optB88-vdW//rev-vdW-DF2 predicts that the surface reaction CH₃C(CH)O_ads → CH₃C(C)O_ads + H_ads on single-crystal Ru(10-15) (remark: not checked against measurements) has a reaction energy with each species adsorbed separately of -0.74 eV. optB88-vdW//rev-vdW-DF2 predicts that the elementary step H* + Ti(CH₃CH(CH₂)CH₃)F₃* → CH₃CH(CH₃)CH₃* + TiF₃* on Al₃Ti(110) (Al termination) (remark: this method puts whole depositions too far uphill) has a reaction energy with each species adsorbed separately of -0.01 eV. RPBE//r²SCAN+rVV10 gives the etch step *IrF5 + *F → IrF6(g) (the Ir is an adatom, and takes F from the terrace) on Ir(111) with 1.0×10¹⁴ cm⁻² F adsorbed on the terrace (cell area 1.02 nm²) (remark: not checked against measurements) a reaction energy to the adsorbed product in its most stable configuration found of 0.03 eV. rev-vdW-DF2 predicts that cyclo[CH₂CH₂CH₂CH₂CH₂]* + * → cyclo[CH₂CH₂CH₂CH₂CH]* + H* over Mo(110) (remark: not checked against measurements) has a reaction energy with each species adsorbed separately of -0.70 eV.